Relaxed structures from a DFT study of an O vacancy holding one H in amorphous Al-Sn-Zn oxide (Al:Sn:Zn = 1:2:4)

They can include metastable forms and reference structures, such as a clean host or a free molecule. Learned potentials proposed many of the starting structures, and made any amorphous part.

A periodic cell (Al10HO94Sn20Zn40, charge +1), relaxed in HSE06:
165
Lattice="12.5944 0 0 0 12.5944 0 0 0 12.5944" pbc="T T T"
Al 6.718 0.081 0.521
Zn 8.18 7.502 0.465
Sn 9.51 1.886 0.622
Zn 3.588 1.123 0.725
O 11.189 0.947 0.988
O 3.898 3.418 1.195
O 9.449 6.27 1.274
Zn 6.171 9.751 1.266
O 7.868 1.132 1.353
Sn 11.43 7.161 1.446
O 0.297 11.124 1.515
Zn 5.738 2.906 1.606
O 0.784 3.206 1.581
O 9.757 10.806 1.638
Zn 2.934 7.894 1.665
O 6.032 11.539 1.652
O 5.081 8.08 1.769
O 7.726 8.812 1.95
Zn 11.67 4.02 2.029
O 9.757 3.295 2.182
Zn 2.482 4.308 2.189
Zn 0.469 9.236 2.437
Sn 11.207 12.08 2.374
O 3.051 0.373 2.478
O 2.468 9.585 2.522
O 6.69 4.18 2.711
Zn 8.608 5.08 2.678
O 2.599 6.231 2.726
Al 9.18 9.472 2.686
O 5.567 1.347 2.82
O 11.905 5.722 2.902
O 10.441 8.276 2.856
Zn 1.747 11.595 2.958
Zn 4.779 12.058 2.979
Zn 6.524 7.643 3.111
Zn 7.371 0.886 3.429
Zn 0.671 2.126 3.362
O 9.716 0.564 3.518
O 0.096 0.304 3.611
Zn 3.858 1.83 3.638
Zn 0.948 6.511 3.726
O 11.579 10.573 3.728
O 2.374 3.06 3.832
O 7.8 6.466 3.791
O 11.746 3.126 4.06
Zn 3.667 9.355 4.065
Sn 9.853 2.557 4.207
O 0.123 8.205 4.232
Zn 3.784 6.618 4.357
O 9.2 9.758 4.402
O 5.225 8.011 4.499
O 7.851 2.431 4.58
Sn 6.311 3.872 4.622
Al 10.937 8.91 4.577
O 4.486 11.045 4.584
O 9.563 4.704 4.724
Zn 11.541 5.018 4.783
O 4.366 4.905 4.944
O 1.614 10.964 4.93
Zn 9.047 11.562 4.872
O 5.029 2.433 5.168
O 2.715 8.024 5.18
O 7.317 12.334 5.229
O 1.045 5.187 5.279
Sn 12.323 11.618 5.315
Sn 2.704 3.964 5.6
Sn 8.563 6.344 5.606
O 10.322 7.508 5.696
Sn 1.098 8.794 5.965
Zn 5.892 11.291 6.002
O 7.011 4.987 6.097
O 11.912 9.712 6.121
Zn 3.176 11.22 6.144
O 10.466 11.976 6.054
O 9.99 2.149 6.221
Al 5.758 8.16 6.158
O 7.495 7.972 6.261
Zn 8.043 1.227 6.394
O 2.774 2.104 6.5
O 0.128 0.495 6.625
O 11.507 5.223 6.839
O 5.298 9.65 6.988
Sn 4.73 1.887 7.079
Al 0.7 5.502 7.133
O 4.469 12.463 7.084
O 0.412 7.285 7.205
Zn 10.466 3.69 7.332
O 2.34 4.86 7.337
O 2.179 9.919 7.263
O 6.64 1.942 7.426
O 5.049 7.078 7.389
Sn 10.847 0.669 7.514
Zn 1.665 0.887 7.617
Zn 5.658 5.245 7.57
Sn 11.006 7.262 7.627
O 9.076 6.368 7.717
O 4.642 3.634 8.034
Zn 8.184 8.53 7.961
O 8.953 0.812 8.234
O 11.504 2.314 8.53
O 10.022 8.801 8.597
Zn 7.381 3.013 8.789
Sn 4.772 8.48 8.807
O 9.286 3.808 8.893
Zn 2.979 3.933 8.921
O 0.407 4.755 8.92
O 11.363 11.995 8.933
Zn 4.776 11.903 8.978
O 2.094 12.108 9.032
O 6.924 4.961 9.103
Al 8.626 5.422 9.14
O 1.769 2.218 9.158
O 12.465 9.451 9.236
Sn 1.802 10.024 9.206
Al 0.254 3.038 9.325
O 2.724 7.997 9.265
O 6.766 8.712 9.266
Al 10.81 10.361 9.377
O 6.581 11.592 9.456
O 11.209 6.64 9.584
O 3.986 10.196 9.623
O 9.008 10.821 9.749
O 4.378 1.12 9.835
Sn 8.239 0.109 9.97
O 7.16 1.804 10.311
Zn 10.099 2.724 10.294
O 4.914 7.004 10.378
Sn 2.481 0.803 10.549
O 2.598 4.755 10.619
Sn 12.271 5.421 10.706
O 8.87 6.068 10.721
Zn 9.861 7.746 10.653
Sn 7.24 10.08 10.674
Sn 2.916 6.738 10.829
Zn 11.481 12.588 10.849
Al 5.537 1.95 10.927
O 12.204 3.345 10.947
Zn 6.275 5.274 10.887
O 9.784 0.954 11.12
O 5.186 3.652 11.228
O 1.58 10.066 11.228
O 11.207 10.687 11.194
Zn 12.474 9.092 11.256
O 0.931 6.939 11.365
O 0.616 0.631 11.473
O 8.515 8.903 11.703
Zn 3.643 10.188 11.663
O 7.567 11.802 11.846
O 2.677 2.346 11.886
O 5.688 9.45 11.935
O 9.272 3.362 11.975
Al 3.645 4.003 12.057
O 3.097 12.114 12.069
O 11.018 8.222 12.229
Zn 9.593 5.17 12.301
H 0.836 6.971 12.338
O 3.265 8.269 12.285
Zn 0.647 2.364 12.472
O 3.797 5.805 12.504
O 6.732 6.316 12.489
Sn 5.143 7.435 12.464
Zn 9.959 10.056 12.473
Zn 1.157 11.54 12.475
O 5.493 1.25 12.559
O 11.608 5.425 12.574

A periodic cell (Al10HO94Sn20Zn40, charge +1), relaxed in r2SCAN:
165
Lattice="12.5944 0 0 0 12.5944 0 0 0 12.5944" pbc="T T T"
O 11.598 5.423 0.056
Zn 8.188 7.552 0.47
Al 6.759 0.073 0.561
Sn 9.535 1.942 0.627
Zn 3.606 1.097 0.735
O 11.209 0.956 0.968
O 3.927 3.394 1.219
O 9.457 6.317 1.28
Zn 6.107 9.735 1.321
O 7.887 1.171 1.363
Sn 11.488 7.156 1.523
O 0.31 11.141 1.524
Zn 5.773 2.893 1.587
O 0.82 3.208 1.586
Zn 2.863 7.889 1.633
O 9.733 10.857 1.669
O 6.075 11.531 1.691
O 5.061 8.076 1.801
Zn 11.708 4.063 1.956
O 7.713 8.827 1.969
O 9.795 3.343 2.177
Zn 2.506 4.324 2.176
Sn 11.223 12.102 2.387
O 3.078 0.377 2.489
Zn 0.446 9.256 2.452
O 2.453 9.584 2.512
Zn 8.62 5.096 2.64
O 6.741 4.161 2.666
O 2.603 6.237 2.717
Al 9.174 9.492 2.695
O 5.602 1.346 2.82
O 11.962 5.711 2.936
O 10.4 8.261 2.905
Zn 1.772 11.599 2.94
Zn 4.81 12.072 3.009
Zn 6.534 7.633 3.108
Zn 7.405 0.904 3.445
Zn 0.705 2.144 3.365
O 9.723 0.592 3.528
O 0.114 0.326 3.623
Zn 3.896 1.858 3.622
O 11.6 10.564 3.726
O 2.409 3.078 3.825
O 7.738 6.394 3.813
Zn 0.999 6.519 3.787
Zn 3.667 9.354 4.039
O 11.792 3.136 4.073
Sn 9.89 2.588 4.222
Zn 3.825 6.639 4.303
O 0.113 8.194 4.25
O 9.201 9.791 4.419
O 5.239 8.04 4.493
O 7.877 2.451 4.601
Sn 6.342 3.92 4.598
Al 10.927 8.917 4.604
O 4.509 11.029 4.58
O 9.607 4.724 4.72
Zn 11.591 5.011 4.802
O 4.417 4.94 4.91
O 1.643 10.975 4.906
Zn 9.05 11.592 4.89
O 5.06 2.461 5.17
O 2.715 8.002 5.151
O 7.317 12.358 5.235
O 1.07 5.183 5.312
Sn 12.35 11.623 5.32
Sn 2.757 3.98 5.603
Sn 8.581 6.332 5.617
O 10.329 7.522 5.732
Sn 1.108 8.779 5.976
Zn 5.916 11.28 5.999
O 7.053 4.956 6.143
O 11.925 9.721 6.143
Zn 3.186 11.246 6.118
O 10.486 11.985 6.059
O 10.027 2.161 6.246
O 7.514 7.98 6.243
Al 5.775 8.173 6.154
Zn 8.073 1.266 6.387
O 2.798 2.101 6.495
O 0.16 0.489 6.659
O 11.528 5.219 6.854
O 5.325 9.66 6.998
Sn 4.758 1.876 7.08
O 4.483 12.442 7.074
Al 0.741 5.487 7.18
O 0.441 7.277 7.244
O 2.205 9.935 7.241
Zn 10.49 3.694 7.36
O 2.413 4.884 7.353
O 5.067 7.07 7.37
Sn 10.883 0.654 7.546
O 6.661 1.848 7.495
Zn 1.714 0.892 7.616
Zn 5.673 5.251 7.581
O 9.065 6.379 7.739
Sn 11.026 7.226 7.666
Zn 8.202 8.493 7.949
O 4.693 3.628 8.045
O 8.972 0.793 8.212
O 11.506 2.303 8.598
O 10.019 8.778 8.666
Zn 7.365 3.03 8.788
Sn 4.76 8.45 8.812
O 9.285 3.802 8.9
Zn 3.028 3.928 8.931
O 0.438 4.743 8.918
Zn 4.758 11.902 8.966
O 11.37 11.968 8.994
O 2.134 12.11 9.02
O 6.925 4.96 9.12
O 1.796 2.212 9.161
Al 8.636 5.419 9.164
O 2.738 8.011 9.239
Sn 1.835 10.037 9.188
O 6.78 8.672 9.257
O 12.47 9.442 9.257
Al 0.285 3.043 9.355
Al 10.82 10.334 9.462
O 11.139 6.544 9.615
O 4.018 10.201 9.637
O 6.529 11.639 9.616
O 4.4 1.139 9.818
O 8.981 10.82 9.751
Sn 8.251 0.127 9.944
O 7.199 1.817 10.334
Zn 10.141 2.72 10.289
O 4.896 6.98 10.396
Sn 2.505 0.798 10.558
O 2.645 4.701 10.633
Zn 9.776 7.775 10.576
Sn 7.203 10.034 10.668
Sn 12.351 5.441 10.771
O 8.793 6.101 10.751
Sn 2.861 6.723 10.847
Al 5.563 1.942 10.932
Zn 6.319 5.282 10.921
Zn 11.507 12.55 10.904
O 12.263 3.354 10.992
O 9.799 0.94 11.128
Zn 0.136 8.747 11.116
O 1.589 10.062 11.214
O 5.237 3.644 11.279
O 0.944 6.938 11.253
O 11.104 10.638 11.31
O 0.63 0.614 11.484
O 8.569 8.964 11.736
Zn 3.653 10.185 11.676
O 2.71 2.321 11.913
O 9.303 3.401 11.944
O 5.689 9.451 11.962
O 7.727 11.745 11.959
Al 3.669 3.993 12.075
O 11.099 8.146 12.09
O 3.109 12.091 12.08
Zn 9.606 5.216 12.3
O 3.262 8.284 12.297
H 10.907 9.091 12.253
Zn 9.476 10.767 12.354
O 5.517 1.182 12.538
Zn 0.67 2.337 12.495
O 3.781 5.79 12.546
O 6.745 6.329 12.532
Sn 5.119 7.406 12.492
Zn 1.144 11.494 12.466

A periodic cell (Al10HO94Sn20Zn40, charge +1), relaxed in HSE06:
165
Lattice="12.5944 0 0 0 12.5944 0 0 0 12.5944" pbc="T T T"
O 11.6 5.442 0.019
Zn 8.197 7.556 0.479
Al 6.762 0.072 0.558
Zn 3.625 1.074 0.718
Sn 9.529 1.941 0.653
O 11.18 0.942 0.977
O 3.923 3.414 1.209
O 9.477 6.322 1.274
Zn 6.143 9.742 1.297
O 7.886 1.168 1.358
Sn 11.493 7.156 1.51
O 0.314 11.163 1.53
Zn 5.754 2.945 1.628
O 0.805 3.205 1.588
Zn 2.883 7.884 1.636
O 9.746 10.86 1.685
O 6.088 11.535 1.693
O 5.077 8.087 1.786
Zn 11.7 4.054 1.987
O 7.732 8.84 1.973
O 9.786 3.331 2.194
Zn 2.497 4.318 2.18
Sn 11.226 12.103 2.394
O 3.087 0.37 2.483
Zn 0.424 9.274 2.476
O 2.434 9.561 2.525
O 6.728 4.197 2.719
Zn 8.643 5.121 2.678
O 2.603 6.235 2.73
Al 9.196 9.488 2.702
O 5.595 1.361 2.807
O 11.946 5.715 2.932
O 10.425 8.267 2.905
Zn 1.766 11.607 2.947
Zn 4.811 12.068 2.996
Zn 6.535 7.658 3.119
Zn 7.393 0.908 3.445
Zn 0.687 2.147 3.373
O 9.729 0.598 3.531
O 0.098 0.328 3.632
Zn 3.882 1.851 3.622
O 11.611 10.568 3.727
O 2.397 3.072 3.837
Zn 0.984 6.517 3.776
O 7.798 6.469 3.805
O 11.768 3.136 4.077
Zn 3.648 9.348 4.054
Sn 9.879 2.58 4.231
Zn 3.809 6.624 4.34
O 0.113 8.188 4.272
O 9.219 9.784 4.423
O 5.228 8.021 4.505
O 7.875 2.451 4.601
Sn 6.332 3.895 4.625
Al 10.934 8.913 4.608
O 4.505 11.026 4.575
O 9.584 4.724 4.727
Zn 11.57 5.011 4.803
O 4.391 4.91 4.934
O 1.645 11.001 4.91
Zn 9.066 11.588 4.883
O 5.065 2.435 5.164
O 2.707 8.007 5.182
O 7.328 12.348 5.229
O 1.059 5.179 5.311
Sn 12.355 11.62 5.321
Sn 2.731 3.975 5.607
Sn 8.574 6.348 5.614
O 10.323 7.522 5.745
Sn 1.095 8.764 5.995
Zn 5.91 11.283 5.986
O 7.033 4.987 6.113
O 11.935 9.727 6.135
Zn 3.193 11.227 6.125
O 10.498 11.987 6.054
O 10.023 2.151 6.244
Al 5.768 8.17 6.162
O 7.507 7.983 6.255
Zn 8.069 1.247 6.392
O 2.802 2.111 6.5
O 0.152 0.476 6.666
O 11.518 5.211 6.856
O 5.316 9.659 6.995
Sn 4.759 1.883 7.069
O 4.49 12.459 7.076
Al 0.724 5.481 7.176
O 0.417 7.269 7.248
O 2.18 9.935 7.245
O 2.387 4.874 7.345
Zn 10.487 3.677 7.37
O 5.067 7.079 7.386
Sn 10.878 0.643 7.544
O 6.66 1.892 7.465
Zn 1.701 0.902 7.622
Zn 5.675 5.253 7.585
O 9.059 6.366 7.731
Sn 11.008 7.204 7.665
O 4.68 3.626 8.025
Zn 8.204 8.512 7.953
O 8.971 0.772 8.21
O 11.505 2.288 8.593
O 10.03 8.763 8.67
Zn 7.366 3.025 8.802
Sn 4.763 8.46 8.814
O 9.286 3.798 8.912
Zn 3.012 3.914 8.916
O 0.433 4.731 8.917
Zn 4.773 11.913 8.971
O 11.356 11.964 8.989
O 2.128 12.112 9.029
O 6.93 4.957 9.121
O 1.784 2.207 9.169
Al 8.639 5.415 9.163
Sn 1.84 10.049 9.188
O 2.756 8.021 9.251
O 6.772 8.7 9.251
O 12.483 9.46 9.26
Al 0.274 3.035 9.354
Al 10.825 10.333 9.471
O 11.136 6.519 9.596
O 4.018 10.206 9.621
O 6.543 11.638 9.625
O 8.978 10.812 9.745
O 4.389 1.136 9.827
Sn 8.261 0.116 9.946
O 7.192 1.793 10.323
Zn 10.132 2.718 10.306
O 4.906 7.001 10.395
Sn 2.5 0.796 10.561
O 2.688 4.705 10.62
Zn 9.781 7.772 10.575
O 8.8 6.098 10.745
Sn 7.209 10.038 10.668
Sn 12.348 5.44 10.752
Sn 2.888 6.716 10.839
Al 5.563 1.925 10.934
Zn 6.32 5.284 10.923
Zn 11.498 12.556 10.894
O 12.26 3.363 10.983
O 9.787 0.937 11.122
Zn 0.176 8.703 11.084
O 0.971 6.903 11.219
O 1.597 10.053 11.206
O 5.259 3.628 11.289
O 11.091 10.652 11.312
O 0.629 0.619 11.478
O 8.56 8.968 11.734
Zn 3.65 10.179 11.659
O 2.717 2.319 11.909
O 9.314 3.388 11.973
O 11.117 8.173 12.045
O 5.694 9.455 11.951
O 7.729 11.737 11.96
Al 3.689 3.994 12.063
O 3.095 12.088 12.067
H 10.957 9.13 12.161
Zn 9.617 5.214 12.295
O 3.27 8.272 12.292
Zn 9.47 10.755 12.372
O 5.514 1.152 12.523
Zn 0.69 2.357 12.479
O 3.809 5.795 12.525
O 6.746 6.35 12.523
Sn 5.126 7.419 12.484
Zn 1.128 11.488 12.451

A periodic cell (Al10HO94Sn20Zn40, charge +1), relaxed in r2SCAN:
165
Lattice="12.5944 0 0 0 12.5944 0 0 0 12.5944" pbc="T T T"
H 1.893 4.646 0.395
Zn 8.108 7.505 0.354
Al 6.702 0.072 0.501
Sn 9.495 1.864 0.576
Zn 3.591 1.211 0.691
O 11.146 0.87 0.93
O 9.246 6.157 1.226
O 7.847 1.138 1.339
O 3.959 3.312 1.255
Zn 6.189 9.752 1.295
Sn 11.118 6.91 1.388
Zn 5.821 2.864 1.565
Zn 3.036 7.806 1.62
O 0.371 11.248 1.597
O 6.016 11.54 1.648
O 0.621 2.945 1.658
O 5.161 8.056 1.734
O 9.775 10.799 1.656
O 7.789 8.787 1.891
Zn 11.646 3.948 2.018
Zn 2.34 4.323 1.975
O 9.739 3.273 2.171
Sn 11.174 12.111 2.403
O 3.117 0.473 2.455
O 2.539 9.451 2.485
O 6.677 4.182 2.723
Zn 8.508 4.997 2.679
O 2.64 6.239 2.742
Al 9.235 9.419 2.651
O 11.996 5.751 2.766
O 10.575 8.259 2.777
O 5.642 1.352 2.857
Zn 0.688 9.63 2.9
Zn 1.682 12 2.992
Zn 4.809 12.12 3.016
Zn 6.545 7.603 3.063
Zn 7.441 0.85 3.42
O 9.667 0.552 3.539
Zn 3.897 2.02 3.465
Zn 0.661 2.172 3.47
O 12.581 0.383 3.703
Zn 1.015 6.505 3.733
O 11.627 10.555 3.741
O 2.351 3.161 3.771
O 7.88 6.517 3.755
Zn 3.707 9.364 4.032
O 11.729 3.195 4.096
Sn 9.846 2.569 4.228
O 0.18 8.191 4.228
Zn 3.822 6.64 4.325
O 9.278 9.683 4.373
O 5.261 8.033 4.463
O 7.844 2.42 4.604
Sn 6.295 3.855 4.647
Al 10.99 8.864 4.592
O 4.503 11.053 4.575
O 9.581 4.723 4.691
Zn 11.547 5.052 4.809
O 1.627 11.081 4.801
Zn 9.02 11.455 4.94
O 4.407 4.962 4.995
O 4.942 2.468 5.153
O 2.773 8.041 5.221
O 7.333 12.293 5.246
O 0.992 5.202 5.279
Sn 12.331 11.611 5.374
Sn 2.723 3.981 5.571
Sn 8.58 6.355 5.599
O 10.39 7.469 5.693
Zn 5.887 11.293 6.029
O 7.034 5.001 6.099
Al 5.784 8.174 6.132
Sn 1.139 8.707 6.056
O 11.965 9.679 6.12
Zn 3.161 11.284 6.071
O 10.453 11.925 6.084
O 10.002 2.143 6.238
O 7.53 8.009 6.233
Zn 8.031 1.208 6.394
O 2.724 2.102 6.475
O 0.108 0.523 6.651
O 11.475 5.212 6.861
O 5.314 9.657 6.98
Sn 4.681 1.889 7.081
O 4.465 12.457 7.073
Al 0.689 5.448 7.165
O 2.147 10.027 7.206
O 2.36 4.875 7.313
O 0.432 7.234 7.253
O 6.615 1.989 7.356
Zn 10.438 3.687 7.358
O 5.071 7.092 7.353
Sn 10.828 0.656 7.545
Zn 5.609 5.253 7.532
Zn 1.662 0.906 7.625
O 9.063 6.388 7.729
Sn 11.022 7.215 7.697
Zn 8.204 8.502 7.961
O 4.621 3.642 8.051
O 8.92 0.811 8.214
O 11.447 2.306 8.607
O 10.04 8.792 8.598
Zn 7.327 3.031 8.756
Sn 4.784 8.503 8.786
O 9.223 3.818 8.879
O 0.373 4.734 8.883
O 11.389 11.973 8.947
Zn 2.974 3.998 8.954
Zn 4.795 11.923 8.984
O 2.089 12.13 9.01
O 6.857 4.976 9.092
Al 8.555 5.434 9.135
O 1.756 2.24 9.155
O 2.721 8.077 9.197
O 12.498 9.417 9.189
Sn 1.823 10.058 9.191
O 6.806 8.688 9.264
Al 0.233 3.046 9.351
Al 10.858 10.325 9.379
O 6.607 11.578 9.416
O 4.019 10.238 9.637
O 11.292 6.655 9.68
O 4.362 1.129 9.801
O 9.057 10.842 9.751
Sn 8.215 0.132 9.968
O 7.11 1.837 10.284
Zn 10.099 2.725 10.254
O 4.864 7.032 10.313
Sn 2.46 0.813 10.545
O 2.467 4.858 10.593
O 8.87 6.134 10.675
Zn 9.961 7.738 10.661
Sn 7.324 10.066 10.651
Zn 6.06 5.242 10.827
Sn 12.512 5.464 10.801
Al 5.48 1.998 10.912
Sn 2.834 6.856 10.86
Zn 11.468 12.521 10.88
O 12.246 3.39 10.991
O 9.792 0.942 11.094
O 4.992 3.666 11.211
Zn 0.014 8.893 11.219
O 1.59 10.101 11.22
O 11.285 10.568 11.188
O 0.926 7.073 11.376
O 0.588 0.597 11.464
O 8.674 8.884 11.669
Zn 3.644 10.252 11.67
O 7.584 11.806 11.837
O 2.613 2.352 11.884
O 9.204 3.323 11.912
O 5.815 9.446 11.931
O 3.111 12.143 12.08
Al 3.451 4.078 12.157
Zn 9.489 5.125 12.173
O 3.336 8.374 12.283
O 6.742 6.273 12.382
Sn 5.196 7.469 12.385
O 5.505 1.261 12.531
Zn 0.617 2.329 12.477
O 3.873 5.888 12.46
O 11.165 8.241 12.5
Zn 10.071 10.045 12.522
Zn 1.159 11.526 12.487
O 11.488 5.399 12.582

A periodic cell (Al10HO94Sn20Zn40, charge +1), relaxed in HSE06:
165
Lattice="12.5944 0 0 0 12.5944 0 0 0 12.5944" pbc="T T T"
H 1.9 4.628 0.344
Zn 8.104 7.517 0.369
Al 6.712 0.067 0.507
Sn 9.499 1.857 0.592
Zn 3.604 1.202 0.682
O 11.129 0.861 0.947
O 9.241 6.156 1.227
O 7.861 1.126 1.338
O 3.958 3.314 1.252
Zn 6.212 9.754 1.276
Sn 11.102 6.91 1.375
Zn 5.818 2.872 1.567
Zn 3.048 7.802 1.619
O 0.375 11.26 1.609
O 0.611 2.966 1.656
O 5.172 8.061 1.722
O 9.799 10.797 1.661
O 6.027 11.537 1.65
O 7.803 8.798 1.906
Zn 11.633 3.95 2.042
Zn 2.348 4.338 1.956
O 9.733 3.259 2.185
Sn 11.183 12.111 2.411
O 3.118 0.474 2.452
O 2.526 9.428 2.496
O 6.672 4.183 2.745
Zn 8.507 5.002 2.699
O 11.99 5.766 2.741
O 2.63 6.237 2.748
Al 9.257 9.421 2.654
O 5.641 1.351 2.845
O 10.594 8.263 2.765
Zn 0.681 9.63 2.912
Zn 1.676 12.014 3.001
Zn 4.803 12.117 3.002
Zn 6.548 7.626 3.079
Zn 7.433 0.855 3.43
Zn 3.891 2.03 3.449
O 9.683 0.555 3.547
Zn 0.648 2.184 3.46
O 12.577 0.387 3.709
Zn 0.999 6.507 3.731
O 11.627 10.567 3.748
O 2.342 3.158 3.784
O 7.887 6.533 3.761
Zn 3.692 9.355 4.043
O 11.711 3.196 4.098
Sn 9.842 2.558 4.233
O 0.173 8.192 4.245
Zn 3.806 6.625 4.348
O 9.291 9.679 4.373
O 5.248 8.017 4.475
O 7.851 2.426 4.604
Al 10.996 8.867 4.599
O 4.497 11.048 4.571
Sn 6.297 3.845 4.654
O 9.57 4.726 4.704
Zn 11.535 5.044 4.824
O 1.62 11.094 4.808
Zn 9.043 11.458 4.935
O 4.383 4.936 5.01
O 4.966 2.451 5.132
O 2.751 8.039 5.232
O 7.349 12.285 5.246
O 0.977 5.205 5.281
Sn 12.333 11.615 5.376
Sn 2.697 3.977 5.571
Sn 8.572 6.359 5.597
O 10.38 7.47 5.701
Zn 5.882 11.294 6.013
O 7.021 5.012 6.076
Al 5.775 8.17 6.14
Sn 1.126 8.704 6.067
O 11.971 9.689 6.114
Zn 3.165 11.266 6.077
O 10.466 11.933 6.09
O 10.008 2.135 6.238
O 7.52 8 6.236
Zn 8.038 1.196 6.405
O 2.736 2.11 6.471
O 0.106 0.512 6.661
O 11.469 5.21 6.877
Sn 4.692 1.892 7.046
O 5.314 9.654 6.982
O 4.469 12.471 7.07
Al 0.676 5.453 7.169
O 2.136 10.017 7.211
O 6.616 1.992 7.345
O 2.332 4.855 7.305
O 0.409 7.237 7.252
Zn 10.433 3.675 7.369
O 5.066 7.099 7.368
Sn 10.834 0.655 7.55
Zn 5.608 5.255 7.524
Zn 1.659 0.921 7.631
O 9.057 6.377 7.719
Sn 11.005 7.206 7.69
O 4.622 3.629 8.019
Zn 8.199 8.518 7.956
O 8.933 0.803 8.226
O 11.453 2.307 8.615
O 10.043 8.787 8.594
Zn 7.307 3.024 8.765
Sn 4.785 8.509 8.791
O 9.212 3.811 8.883
Zn 2.976 3.973 8.931
O 0.376 4.748 8.898
O 11.38 11.974 8.947
Zn 4.808 11.935 8.986
O 2.086 12.128 9.018
O 6.852 4.971 9.087
Al 8.548 5.425 9.125
O 1.747 2.237 9.161
O 2.736 8.086 9.213
O 12.507 9.43 9.191
Sn 1.828 10.06 9.192
O 6.8 8.71 9.26
Al 0.234 3.059 9.36
Al 10.864 10.326 9.383
O 6.619 11.578 9.428
O 4.021 10.241 9.625
O 11.274 6.661 9.664
O 4.357 1.12 9.825
O 9.056 10.836 9.757
Sn 8.224 0.122 9.974
O 7.109 1.816 10.281
Zn 10.08 2.711 10.256
O 4.87 7.048 10.316
Sn 2.458 0.806 10.547
O 2.546 4.854 10.568
Zn 9.93 7.741 10.639
O 8.863 6.122 10.662
Sn 7.325 10.07 10.653
Zn 6.061 5.252 10.828
Sn 12.472 5.483 10.787
Al 5.485 1.983 10.922
Sn 2.848 6.839 10.851
Zn 11.473 12.524 10.877
O 12.258 3.421 10.992
O 9.785 0.934 11.1
O 5.029 3.654 11.23
Zn 0.023 8.886 11.209
O 1.591 10.103 11.213
O 11.289 10.57 11.185
O 0.939 7.047 11.338
O 0.593 0.613 11.466
O 8.668 8.887 11.671
Zn 3.633 10.244 11.653
O 7.583 11.798 11.838
O 2.635 2.345 11.872
O 9.229 3.31 11.935
O 5.822 9.442 11.924
Al 3.471 4.078 12.139
O 3.103 12.141 12.074
Zn 9.471 5.123 12.171
O 3.336 8.361 12.273
O 6.739 6.299 12.374
Sn 5.192 7.479 12.379
O 5.517 1.251 12.537
Zn 0.66 2.38 12.461
O 3.888 5.891 12.456
O 11.177 8.238 12.499
Zn 10.08 10.037 12.519
Zn 1.155 11.535 12.485
O 11.466 5.43 12.555
